DFT results

Formula & Symmetry & Method & Lowest zone-centre optic mode frequency (negative when imaginary) [cm-1] \\
\hline
monoclinic K2HgPbO4 & P2/m, monoclinic & r²SCAN & 52.48 \\